Simulation summary

DFT (PBEsol) predicts that Hf3Zr4N7 (space group R3) has an electronic DOS in a window of about ±0.4 eV centered on the Fermi energy of 0.328 states/eV per atom.